Relaxed structures from a DFT study of an adatom of Cl on the Se face on free-standing monolayer WSSe (Janus 2H)

They can include metastable forms and reference structures, such as a clean host or a free molecule. Learned potentials proposed many of the starting structures, and made any amorphous part.

A slab (ClS36Se36W36, charge -1), relaxed in r2SCAN+rVV10:
109
Lattice="19.4011 0 0 -9.7005 16.8018 0 0 0 19" pbc="T T F"
Cl 9.706 16.788 6.56
Se 0.001 1.855 9.186
Se 3.226 1.862 9.207
Se 6.464 1.866 9.209
Se 9.702 1.867 9.209
Se 12.94 1.866 9.209
Se 16.177 1.862 9.207
Se -1.613 4.66 9.207
Se 1.614 4.659 9.207
Se 4.848 4.663 9.209
Se 8.084 4.667 9.209
Se 11.319 4.667 9.209
Se 14.554 4.663 9.209
Se -3.233 7.465 9.207
Se 0 7.465 9.207
Se 3.233 7.465 9.207
Se 6.467 7.468 9.209
Se 9.701 7.469 9.209
Se 12.934 7.468 9.209
Se -4.852 10.27 9.208
Se -1.617 10.268 9.206
Se 1.617 10.267 9.206
Se 4.852 10.27 9.208
Se 8.085 10.273 9.209
Se 11.315 10.273 9.209
Se -6.471 13.075 9.208
Se -3.235 13.07 9.207
Se 0.001 13.069 9.207
Se 3.236 13.069 9.207
Se 6.472 13.075 9.208
Se 9.701 13.079 9.207
Se -8.093 15.874 9.187
Se -4.857 15.869 9.208
Se -1.618 15.869 9.208
Se 1.62 15.869 9.208
Se 4.859 15.868 9.208
Se 8.094 15.874 9.186
W 0 -0.001 10.894
W 6.465 -0.001 10.906
W 9.701 -0.001 10.905
W 12.938 -0.001 10.906
W -1.606 2.795 10.907
W 1.608 2.795 10.907
W 4.848 2.798 10.907
W 8.083 2.799 10.906
W 11.32 2.799 10.906
W 14.555 2.798 10.907
W -3.231 5.599 10.905
W 0 5.6 10.905
W 3.232 5.598 10.905
W 6.466 5.6 10.906
W 9.701 5.601 10.906
W 12.937 5.601 10.906
W -4.849 8.402 10.905
W -1.616 8.401 10.904
W 1.616 8.4 10.904
W 4.849 8.401 10.905
W 8.083 8.403 10.906
W 11.318 8.404 10.906
W -6.467 11.205 10.906
W -3.233 11.202 10.904
W 0 11.201 10.904
W 3.233 11.202 10.904
W 6.467 11.204 10.906
W 9.7 11.206 10.908
W -8.082 14.012 10.908
W -4.85 14.001 10.906
W -1.617 14.001 10.904
W 1.618 14.001 10.904
W 4.851 14.002 10.906
W 8.083 14.013 10.907
W -6.476 16.796 10.907
W 6.477 16.795 10.907
S 0.001 1.86 12.439
S 3.229 1.864 12.434
S 6.466 1.865 12.435
S 9.702 1.866 12.435
S 12.937 1.865 12.435
S 16.174 1.864 12.434
S -1.614 4.665 12.435
S 1.615 4.665 12.434
S 4.849 4.666 12.435
S 8.084 4.667 12.435
S 11.319 4.667 12.435
S 14.554 4.667 12.435
S -3.232 7.467 12.434
S 0 7.468 12.434
S 3.232 7.467 12.433
S 6.466 7.468 12.434
S 9.701 7.469 12.435
S 12.936 7.469 12.435
S -4.85 10.269 12.434
S -1.616 10.268 12.433
S 1.616 10.268 12.433
S 4.849 10.269 12.434
S 8.083 10.271 12.436
S 11.318 10.271 12.435
S -6.467 13.071 12.436
S -3.232 13.068 12.434
S 0 13.067 12.433
S 3.233 13.068 12.435
S 6.468 13.071 12.435
S 9.7 13.075 12.434
S -8.088 15.872 12.44
S -4.852 15.868 12.435
S -1.617 15.867 12.434
S 1.618 15.867 12.434
S 4.854 15.867 12.435
S 8.089 15.872 12.44

A slab (ClS36Se36W36, charge -1), relaxed in HSE06:
109
Lattice="19.3317 0 0 -9.6658 16.7417 0 0 0 19" pbc="T T F"
Cl 17.723 0.93 6.607
Se 0.002 1.861 9.139
Se 16.109 1.861 9.139
Se 8.055 15.81 9.139
Se 3.214 1.863 9.172
Se 6.442 1.861 9.173
Se 9.669 1.861 9.173
Se 12.896 1.863 9.172
Se -1.611 4.647 9.157
Se 1.609 4.642 9.172
Se 4.831 4.649 9.175
Se 11.279 4.649 9.175
Se 14.501 4.642 9.172
Se 8.055 4.651 9.175
Se -3.222 7.438 9.168
Se 0.001 7.438 9.168
Se 3.222 7.438 9.173
Se 6.444 7.441 9.175
Se 9.666 7.441 9.175
Se 12.888 7.438 9.173
Se -4.834 10.231 9.17
Se -1.611 10.231 9.168
Se 1.613 10.23 9.17
Se 4.836 10.233 9.173
Se 8.055 10.234 9.175
Se 11.275 10.233 9.173
Se -6.446 13.023 9.168
Se -3.222 13.022 9.168
Se 0.001 13.022 9.168
Se 3.225 13.023 9.168
Se 6.45 13.027 9.172
Se 9.66 13.027 9.172
Se -8.058 15.814 9.158
Se -4.835 15.813 9.168
Se -1.611 15.813 9.17
Se 1.613 15.813 9.168
Se 4.836 15.813 9.158
W 16.119 0.005 10.842
W 19.323 0.005 10.841
W 17.721 2.78 10.841
W 3.219 -0.001 10.859
W 6.443 -0.001 10.863
W 9.667 -0.001 10.863
W 12.891 -0.001 10.859
W 1.604 2.786 10.871
W 4.831 2.788 10.867
W 8.055 2.789 10.866
W 11.28 2.788 10.867
W 14.506 2.786 10.871
W -3.219 5.578 10.859
W -0.002 5.578 10.859
W 3.219 5.579 10.867
W 6.443 5.58 10.868
W 9.667 5.58 10.868
W 12.891 5.579 10.867
W -4.831 8.371 10.863
W -1.611 8.371 10.86
W 1.61 8.371 10.863
W 4.832 8.372 10.866
W 8.055 8.372 10.868
W 11.279 8.372 10.866
W -6.443 11.163 10.863
W -3.221 11.161 10.861
W 0 11.161 10.861
W 3.222 11.163 10.863
W 6.444 11.164 10.867
W 9.667 11.164 10.867
W -8.055 13.954 10.859
W -4.833 13.951 10.86
W -1.611 13.951 10.861
W 1.612 13.952 10.86
W 4.834 13.954 10.859
W 8.055 13.96 10.871
S -0.011 1.854 12.383
S 3.219 1.854 12.391
S 6.443 1.857 12.391
S 9.667 1.857 12.391
S 12.891 1.854 12.391
S 16.121 1.854 12.382
S -1.61 4.639 12.378
S 4.831 4.649 12.393
S 8.055 4.649 12.393
S 11.28 4.649 12.392
S 1.604 4.651 12.391
S 14.506 4.651 12.391
S -3.219 7.438 12.386
S -0.002 7.439 12.386
S 3.219 7.441 12.391
S 6.443 7.442 12.393
S 9.668 7.442 12.393
S 12.891 7.441 12.391
S -4.831 10.232 12.388
S -1.611 10.231 12.387
S 1.61 10.232 12.388
S 4.831 10.233 12.391
S 8.055 10.234 12.393
S 11.279 10.233 12.391
S -6.444 13.025 12.386
S -3.222 13.021 12.387
S 0.001 13.021 12.387
S 3.223 13.025 12.387
S 6.441 13.027 12.391
S 9.67 13.027 12.391
S -8.064 15.817 12.378
S -4.836 15.81 12.386
S -1.611 15.81 12.388
S 1.615 15.81 12.387
S 4.843 15.817 12.378
S 8.055 15.824 12.383

A slab (ClS36Se36W36, charge -1), relaxed in HSE06:
109
Lattice="19.3317 0 0 -9.6658 16.7417 0 0 0 19" pbc="T T F"
Cl 9.665 16.736 6.55
Se 0 1.849 9.205
Se 3.214 1.856 9.227
Se 6.439 1.859 9.229
Se 9.666 1.86 9.229
Se 12.893 1.859 9.229
Se 16.117 1.856 9.227
Se -1.607 4.643 9.227
Se 1.607 4.643 9.227
Se 4.83 4.646 9.229
Se 8.054 4.65 9.229
Se 11.278 4.65 9.229
Se 14.502 4.646 9.229
Se -3.221 7.438 9.228
Se 0 7.438 9.227
Se 3.221 7.438 9.228
Se 6.444 7.441 9.229
Se 9.666 7.442 9.229
Se 12.888 7.441 9.229
Se -4.834 10.233 9.228
Se -1.611 10.231 9.227
Se 1.612 10.231 9.227
Se 4.835 10.233 9.228
Se 8.057 10.236 9.229
Se 11.275 10.236 9.229
Se -6.448 13.028 9.227
Se -3.224 13.023 9.227
Se 0 13.022 9.227
Se 3.224 13.023 9.228
Se 6.448 13.028 9.228
Se 9.666 13.03 9.227
Se -8.064 15.817 9.205
Se -4.841 15.812 9.228
Se -1.613 15.812 9.228
Se 1.614 15.812 9.228
Se 4.841 15.812 9.228
Se 8.065 15.817 9.205
W 0 0 10.908
W 6.441 -0.001 10.921
W 9.666 -0.001 10.921
W 12.891 -0.001 10.921
W -1.602 2.786 10.922
W 1.602 2.786 10.922
W 4.829 2.788 10.923
W 8.053 2.789 10.921
W 11.278 2.789 10.921
W 14.502 2.788 10.923
W -3.219 5.579 10.921
W 0 5.58 10.921
W 3.22 5.579 10.921
W 6.442 5.58 10.921
W 9.666 5.581 10.921
W 12.89 5.58 10.921
W -4.832 8.371 10.921
W -1.61 8.371 10.92
W 1.61 8.371 10.92
W 4.832 8.372 10.921
W 8.055 8.373 10.921
W 11.278 8.373 10.921
W -6.444 11.164 10.921
W -3.221 11.162 10.92
W 0 11.161 10.92
W 3.222 11.162 10.92
W 6.445 11.164 10.921
W 9.666 11.165 10.923
W -8.054 13.962 10.922
W -4.833 13.951 10.921
W -1.611 13.951 10.921
W 1.611 13.951 10.921
W 4.833 13.952 10.922
W 8.054 13.962 10.922
W -6.452 16.736 10.922
W 6.453 16.736 10.922
S 0 1.853 12.45
S 3.216 1.857 12.446
S 6.442 1.858 12.447
S 9.666 1.859 12.446
S 12.89 1.858 12.447
S 16.116 1.857 12.446
S -1.608 4.648 12.447
S 1.609 4.648 12.447
S 4.83 4.65 12.447
S 8.054 4.65 12.446
S 11.278 4.65 12.446
S 14.502 4.65 12.447
S -3.22 7.44 12.446
S 0 7.441 12.447
S 3.221 7.44 12.446
S 6.443 7.441 12.446
S 9.666 7.442 12.446
S 12.889 7.441 12.446
S -4.832 10.232 12.446
S -1.61 10.231 12.446
S 1.611 10.231 12.446
S 4.833 10.232 12.446
S 8.055 10.234 12.447
S 11.278 10.234 12.447
S -6.445 13.025 12.447
S -3.222 13.021 12.447
S 0 13.021 12.446
S 3.222 13.021 12.447
S 6.445 13.025 12.447
S 9.666 13.028 12.446
S -8.061 15.815 12.45
S -4.836 15.811 12.447
S -1.612 15.811 12.446
S 1.612 15.811 12.446
S 4.837 15.811 12.447
S 8.061 15.815 12.45

A slab (ClS36Se36W36, charge +1, net moment 2 μB), relaxed in HSE06:
109
Lattice="19.3317 0 0 -9.6658 16.7417 0 0 0 19" pbc="T T F"
Cl 8.314 15.586 6.643
Se 0.003 1.867 9.128
Se 3.222 1.859 9.132
Se 6.442 1.862 9.132
Se 9.667 1.862 9.132
Se 12.886 1.86 9.132
Se 16.105 1.869 9.129
Se -1.611 4.65 9.131
Se 8.054 4.649 9.131
Se 1.61 4.653 9.13
Se 4.835 4.652 9.131
Se 11.275 4.652 9.132
Se 14.499 4.654 9.131
Se -3.224 7.442 9.131
Se 0.001 7.442 9.13
Se 3.222 7.44 9.13
Se 6.443 7.442 9.131
Se 9.667 7.442 9.132
Se 12.887 7.44 9.131
Se -4.831 10.232 9.131
Se -1.611 10.23 9.13
Se 1.609 10.233 9.13
Se 4.834 10.231 9.13
Se 8.055 10.23 9.132
Se 11.276 10.232 9.132
Se -6.444 13.02 9.131
Se -3.223 13.023 9.131
Se 0.001 13.023 9.13
Se 3.221 13.02 9.131
Se 6.439 13.019 9.127
Se 9.672 13.017 9.128
Se -8.049 15.812 9.128
Se -4.83 15.813 9.132
Se -1.612 15.811 9.131
Se 1.607 15.813 9.131
Se 4.827 15.812 9.129
Se 8.057 15.808 9.179
W 0.011 0.007 10.827
W 6.447 0.002 10.826
W 9.662 0.002 10.826
W 16.097 0.01 10.829
W -1.611 2.787 10.825
W 1.612 2.794 10.825
W 4.83 2.792 10.826
W 8.055 2.788 10.826
W 11.278 2.793 10.826
W 14.496 2.795 10.826
W -3.22 5.583 10.825
W -0.002 5.583 10.825
W 3.222 5.579 10.825
W 6.446 5.583 10.826
W 9.663 5.583 10.826
W 12.887 5.579 10.826
W -4.836 8.373 10.825
W -1.611 8.369 10.825
W 1.613 8.373 10.824
W 4.83 8.372 10.825
W 8.055 8.369 10.826
W 11.279 8.373 10.826
W -6.443 11.158 10.826
W -3.219 11.163 10.825
W -0.003 11.163 10.825
W 3.222 11.158 10.825
W 6.444 11.164 10.826
W 9.665 11.163 10.827
W -1.611 13.949 10.825
W 8.056 13.935 10.826
W -8.053 13.954 10.825
W -4.835 13.953 10.826
W 1.612 13.954 10.825
W 4.831 13.954 10.825
W -6.443 16.738 10.827
W 3.219 16.738 10.826
S 0.004 1.865 12.355
S 3.221 1.858 12.353
S 6.441 1.863 12.354
S 9.668 1.862 12.354
S 12.887 1.858 12.354
S 16.105 1.866 12.356
S -1.611 4.648 12.352
S 8.054 4.648 12.354
S 1.608 4.654 12.353
S 4.835 4.653 12.354
S 11.274 4.653 12.354
S 14.501 4.654 12.354
S -3.224 7.443 12.353
S 0.003 7.443 12.353
S 3.221 7.439 12.353
S 6.441 7.443 12.354
S 9.668 7.443 12.354
S 12.888 7.439 12.354
S -4.829 10.233 12.353
S -1.611 10.228 12.353
S 1.608 10.233 12.353
S 4.834 10.232 12.353
S 8.054 10.229 12.353
S 11.276 10.233 12.354
S -6.444 13.019 12.353
S -3.224 13.023 12.353
S 0.002 13.023 12.353
S 3.221 13.019 12.352
S 6.439 13.022 12.355
S 9.671 13.022 12.357
S -8.054 15.813 12.357
S -4.829 15.813 12.354
S -1.612 15.809 12.354
S 1.606 15.813 12.354
S 4.831 15.813 12.357
S 8.054 15.809 12.35

A slab (ClS36Se36W36, net moment 1 μB), relaxed in HSE06:
109
Lattice="19.3317 0 0 -9.6658 16.7417 0 0 0 19" pbc="T T F"
Cl 8.065 15.774 6.622
Se 0.003 1.868 9.152
Se 3.223 1.861 9.157
Se 6.444 1.861 9.157
Se 9.666 1.861 9.157
Se 12.887 1.861 9.157
Se 16.107 1.868 9.153
Se -1.611 4.652 9.156
Se 1.612 4.653 9.156
Se 4.834 4.651 9.157
Se 8.055 4.651 9.158
Se 11.277 4.651 9.158
Se 14.498 4.653 9.157
Se -3.222 7.442 9.157
Se 0 7.442 9.156
Se 3.222 7.441 9.157
Se 6.445 7.441 9.157
Se 9.666 7.441 9.158
Se 12.888 7.441 9.157
Se -4.832 10.231 9.157
Se -1.611 10.231 9.157
Se 1.611 10.231 9.156
Se 4.832 10.229 9.156
Se 8.055 10.23 9.157
Se 11.279 10.229 9.157
Se -6.442 13.021 9.156
Se -3.221 13.021 9.156
Se 0 13.021 9.156
Se 3.221 13.021 9.156
Se 6.439 13.015 9.152
Se 9.672 13.015 9.153
Se -8.046 15.81 9.152
Se -4.83 15.811 9.156
Se -1.611 15.812 9.157
Se 1.609 15.812 9.156
Se 4.825 15.81 9.152
Se 8.055 15.812 9.205
W 0.013 0.007 10.849
W 16.097 0.008 10.849
W -1.611 2.79 10.849
W 3.222 11.16 10.85
W 8.056 13.937 10.849
W -8.055 13.952 10.849
W 1.61 13.952 10.85
W 4.834 13.952 10.848
W 6.445 0 10.851
W 9.666 0 10.851
W 1.61 2.793 10.85
W 4.833 2.791 10.851
W 8.055 2.79 10.851
W 11.277 2.791 10.851
W 14.5 2.793 10.85
W -3.222 5.582 10.85
W 0.001 5.582 10.85
W 3.223 5.581 10.851
W 6.444 5.581 10.851
W 9.666 5.581 10.852
W 12.888 5.581 10.851
W -4.832 8.371 10.851
W -1.611 8.371 10.85
W 1.611 8.371 10.85
W 4.833 8.37 10.851
W 8.055 8.371 10.851
W 11.277 8.37 10.851
W -6.443 11.16 10.85
W -3.221 11.161 10.85
W 0 11.161 10.85
W 6.442 11.161 10.85
W 9.669 11.161 10.851
W -4.831 13.952 10.85
W -1.611 13.951 10.85
W -6.442 16.74 10.85
W 3.22 16.74 10.85
S 0.001 1.863 12.378
S 3.222 1.86 12.376
S 6.444 1.86 12.378
S 9.666 1.86 12.378
S 12.889 1.86 12.376
S 16.109 1.863 12.378
S -1.61 4.651 12.375
S 1.611 4.652 12.377
S 4.833 4.651 12.378
S 8.055 4.651 12.378
S 11.277 4.651 12.378
S 14.499 4.652 12.377
S -3.221 7.441 12.377
S 0 7.441 12.377
S 3.222 7.441 12.377
S 6.444 7.441 12.378
S 9.666 7.441 12.378
S 12.888 7.441 12.377
S -4.832 10.231 12.377
S -1.61 10.231 12.377
S 1.611 10.231 12.377
S 4.832 10.231 12.377
S 8.055 10.232 12.376
S 11.278 10.23 12.377
S -6.443 13.022 12.375
S -3.221 13.021 12.377
S 0 13.021 12.377
S 3.222 13.022 12.375
S 6.442 13.02 12.377
S 9.668 13.02 12.378
S -8.052 15.811 12.378
S -4.831 15.811 12.377
S -1.611 15.811 12.377
S 1.61 15.811 12.377
S 4.83 15.811 12.377
S 8.055 15.812 12.372

A slab (ClS36Se36W36, net moment 1 μB), relaxed in HSE06:
109
Lattice="19.3317 0 0 -9.6658 16.7417 0 0 0 19" pbc="T T F"
Cl 8.236 15.746 6.623
Se 0.007 1.864 9.15
Se 3.227 1.857 9.156
Se 6.448 1.857 9.156
Se 9.669 1.857 9.156
Se 12.891 1.858 9.156
Se 16.111 1.865 9.151
Se -1.607 4.649 9.154
Se 1.616 4.649 9.154
Se 4.837 4.647 9.156
Se 8.059 4.647 9.156
Se 11.28 4.648 9.156
Se 14.501 4.65 9.155
Se -3.218 7.438 9.155
Se 0.004 7.438 9.154
Se 3.226 7.438 9.155
Se 6.448 7.437 9.156
Se 9.67 7.438 9.156
Se 12.892 7.438 9.156
Se -4.828 10.228 9.155
Se -1.607 10.228 9.155
Se 1.614 10.228 9.155
Se 4.836 10.226 9.154
Se 8.059 10.227 9.156
Se 11.282 10.226 9.155
Se -6.438 13.017 9.155
Se -3.217 13.018 9.155
Se 0.003 13.018 9.155
Se 3.224 13.017 9.154
Se 6.443 13.013 9.151
Se 9.676 13.012 9.151
Se -8.042 15.807 9.151
Se -4.826 15.808 9.155
Se -1.607 15.809 9.156
Se 1.612 15.808 9.155
Se 4.828 15.807 9.151
Se 8.06 15.808 9.202
W 0.016 0.003 10.847
W 16.101 0.005 10.848
W -1.607 2.787 10.846
W 1.614 2.79 10.848
W 4.837 2.787 10.85
W 8.059 2.787 10.85
W 11.28 2.788 10.85
W 14.503 2.79 10.849
W -3.218 5.578 10.848
W 0.005 5.578 10.848
W 3.226 5.578 10.849
W 6.448 5.578 10.85
W 9.67 5.578 10.85
W 12.891 5.578 10.849
W -4.829 8.368 10.849
W -1.607 8.368 10.848
W 1.615 8.368 10.848
W 4.837 8.367 10.849
W 8.059 8.368 10.849
W 11.281 8.367 10.85
W -6.439 11.157 10.849
W -3.218 11.158 10.849
W 0.004 11.158 10.849
W 3.225 11.157 10.848
W 6.445 11.158 10.848
W 9.673 11.158 10.849
W -8.051 13.948 10.847
W -4.828 13.948 10.849
W -1.607 13.948 10.849
W 1.614 13.948 10.848
W 4.837 13.948 10.847
W 8.06 13.934 10.847
W -6.438 16.736 10.849
W -3.218 16.739 10.85
W 0.003 16.739 10.85
W 3.224 16.737 10.849
S 0.005 1.859 12.375
S 3.225 1.857 12.374
S 6.448 1.857 12.376
S 9.67 1.857 12.376
S 12.892 1.857 12.374
S 16.113 1.86 12.376
S -1.607 4.647 12.373
S 1.615 4.649 12.375
S 4.837 4.647 12.376
S 8.059 4.648 12.376
S 11.281 4.648 12.376
S 14.503 4.649 12.375
S -3.218 7.438 12.375
S 0.004 7.438 12.375
S 3.226 7.438 12.375
S 6.448 7.438 12.376
S 9.67 7.438 12.376
S 12.892 7.438 12.375
S -4.828 10.228 12.375
S -1.607 10.228 12.375
S 1.615 10.228 12.375
S 4.836 10.227 12.375
S 8.059 10.229 12.374
S 11.282 10.227 12.375
S -6.44 13.018 12.374
S -3.217 13.018 12.375
S 0.004 13.018 12.375
S 3.226 13.018 12.373
S 6.446 13.016 12.375
S 9.672 13.016 12.377
S -8.048 15.807 12.376
S -4.828 15.808 12.376
S -1.607 15.808 12.376
S 1.614 15.808 12.375
S 4.834 15.808 12.376
S 8.059 15.809 12.37

A slab (ClS36Se36W36, charge -1), relaxed in HSE06:
109
Lattice="19.3317 0 0 -9.6658 16.7417 0 0 0 19" pbc="T T F"
Cl 9.662 14.886 6.607
Se 9.653 13.027 9.14
Se -8.066 15.819 9.14
Se 8.041 15.819 9.139
Se -0.012 1.863 9.158
Se 3.207 1.859 9.172
Se 6.429 1.866 9.175
Se 9.653 1.868 9.175
Se 12.877 1.866 9.175
Se 16.099 1.859 9.171
Se -1.624 4.655 9.167
Se 1.599 4.655 9.167
Se 4.82 4.655 9.173
Se 8.042 4.658 9.175
Se 11.264 4.658 9.175
Se 14.486 4.655 9.172
Se -3.236 7.447 9.169
Se -0.013 7.447 9.167
Se 3.211 7.447 9.169
Se 6.434 7.449 9.172
Se 12.873 7.45 9.172
Se 9.653 7.45 9.175
Se -4.848 10.24 9.168
Se -1.624 10.239 9.167
Se 1.599 10.238 9.167
Se 4.823 10.239 9.167
Se 8.048 10.244 9.172
Se 11.258 10.244 9.172
Se -6.46 13.03 9.158
Se -3.237 13.03 9.168
Se -0.013 13.03 9.169
Se 3.212 13.03 9.167
Se 6.435 13.03 9.157
Se -4.854 15.821 9.172
Se -1.626 15.82 9.173
Se 1.601 15.82 9.172
Se 4.828 15.821 9.171
W 8.051 13.963 10.842
W 11.256 13.963 10.843
W 9.653 16.739 10.842
W 3.202 0.003 10.871
W 6.429 0.005 10.867
W 9.653 0.005 10.866
W 12.878 0.005 10.866
W 16.104 0.003 10.87
W 1.596 2.795 10.859
W 4.817 2.796 10.867
W 8.041 2.797 10.868
W 11.265 2.797 10.868
W 14.489 2.796 10.866
W 17.71 2.795 10.859
W -0.013 5.588 10.859
W 3.208 5.587 10.862
W 6.43 5.589 10.866
W 9.653 5.589 10.868
W 12.877 5.589 10.866
W 16.099 5.587 10.862
W -1.623 8.378 10.86
W 1.598 8.378 10.86
W 4.82 8.38 10.862
W 8.042 8.381 10.867
W 11.264 8.381 10.867
W 14.487 8.379 10.863
W -3.235 11.168 10.86
W -0.013 11.168 10.86
W 3.209 11.168 10.859
W 6.432 11.171 10.859
W 9.653 11.177 10.871
W 12.874 11.171 10.86
W -4.849 13.958 10.86
W -1.625 13.957 10.863
W 1.599 13.957 10.862
W 4.823 13.958 10.859
S -0.013 1.857 12.378
S 3.203 1.868 12.391
S 6.429 1.866 12.393
S 9.653 1.866 12.392
S 12.878 1.866 12.392
S 16.104 1.868 12.39
S -1.621 4.655 12.386
S 1.595 4.656 12.386
S 4.817 4.658 12.391
S 8.041 4.659 12.393
S 11.266 4.658 12.392
S 14.489 4.658 12.39
S -3.233 7.449 12.387
S -0.013 7.448 12.385
S 3.208 7.449 12.387
S 6.429 7.45 12.391
S 9.653 7.451 12.392
S 12.877 7.45 12.391
S -4.846 10.241 12.386
S -1.624 10.238 12.386
S 1.598 10.238 12.385
S 4.82 10.242 12.386
S 8.038 10.244 12.391
S 11.268 10.244 12.391
S -6.466 13.034 12.379
S -3.238 13.027 12.386
S -0.012 13.027 12.387
S 3.212 13.027 12.386
S 6.44 13.034 12.378
S 9.653 13.041 12.383
S -8.078 15.813 12.383
S -4.849 15.813 12.391
S -1.624 15.816 12.391
S 1.6 15.816 12.39
S 4.823 15.813 12.39
S 8.053 15.813 12.382

A slab (ClS36Se36W36, charge +1), relaxed in rev-vdW-DF2:
109
Lattice="19.4273 0 0 -9.7137 16.8245 0 0 0 19" pbc="T T F"
Cl 17.813 0.935 6.7
Se 0.004 1.872 9.02
Se 3.231 1.875 9.038
Se 6.474 1.872 9.031
Se 9.715 1.872 9.031
Se 12.959 1.876 9.038
Se 16.185 1.871 9.02
Se -1.619 4.672 9.017
Se 1.62 4.664 9.038
Se 4.856 4.673 9.037
Se 8.095 4.675 9.033
Se 11.333 4.673 9.037
Se 14.569 4.664 9.038
Se -3.239 7.474 9.028
Se 0.001 7.474 9.028
Se 3.24 7.475 9.031
Se 6.477 7.476 9.033
Se 9.712 7.477 9.033
Se 12.95 7.475 9.031
Se -4.859 10.28 9.025
Se -1.619 10.282 9.022
Se 1.621 10.28 9.025
Se 4.86 10.282 9.031
Se 8.095 10.283 9.037
Se 11.33 10.282 9.031
Se -6.479 13.087 9.028
Se -3.237 13.085 9.022
Se -0.001 13.086 9.022
Se 3.242 13.087 9.029
Se 6.485 13.089 9.038
Se 9.705 13.089 9.038
Se -8.096 15.89 9.017
Se -4.86 15.892 9.029
Se -1.619 15.893 9.026
Se 1.622 15.892 9.028
Se 4.858 15.891 9.017
Se 8.095 15.885 9.02
W 3.228 -0.001 10.743
W 6.476 0.001 10.743
W 9.714 0.001 10.743
W 12.961 -0.001 10.743
W 16.196 0.003 10.733
W 19.421 0.004 10.732
W 8.095 2.804 10.748
W 17.808 2.797 10.732
W -3.232 5.6 10.743
W -0.005 5.601 10.743
W -4.858 8.412 10.743
W -1.619 8.416 10.741
W 1.62 8.412 10.743
W 4.857 8.412 10.747
W 11.332 8.412 10.748
W -6.477 11.216 10.743
W -3.238 11.216 10.739
W 0.001 11.216 10.739
W 3.238 11.216 10.743
W -8.098 14.029 10.743
W -4.854 14.019 10.741
W -1.619 14.021 10.739
W 1.616 14.019 10.741
W 4.861 14.029 10.743
W 1.625 2.807 10.772
W 4.857 2.802 10.752
W 11.333 2.802 10.752
W 14.565 2.808 10.772
W 3.236 5.609 10.751
W 6.477 5.609 10.75
W 9.713 5.609 10.751
W 12.954 5.609 10.752
W 8.095 8.411 10.75
W 6.474 11.218 10.752
W 9.716 11.218 10.752
W 8.094 14.014 10.772
S -0.012 1.863 12.291
S 3.243 1.868 12.299
S 6.48 1.865 12.291
S 9.71 1.865 12.291
S 12.947 1.868 12.299
S 16.202 1.862 12.291
S -1.619 4.67 12.284
S 1.62 4.678 12.299
S 4.857 4.674 12.292
S 8.095 4.675 12.293
S 11.332 4.674 12.293
S 14.569 4.679 12.3
S -3.234 7.475 12.282
S -0.004 7.475 12.282
S 3.236 7.483 12.29
S 6.477 7.477 12.293
S 9.713 7.477 12.293
S 12.953 7.483 12.291
S -4.857 10.282 12.284
S -1.619 10.286 12.284
S 1.619 10.282 12.284
S 4.851 10.28 12.29
S 8.095 10.281 12.292
S 11.338 10.28 12.291
S -6.475 13.091 12.283
S -3.234 13.083 12.284
S -0.004 13.084 12.284
S 3.238 13.091 12.283
S 6.472 13.082 12.3
S 9.717 13.083 12.299
S -8.098 15.891 12.285
S -4.861 15.887 12.283
S -1.619 15.89 12.284
S 1.623 15.887 12.283
S 4.859 15.891 12.285
S 8.095 15.904 12.291
